DFT results

formula	space group	functional	E_form [eV/atom]
KAcONH	R3m, no. 160	r²SCAN	-1.5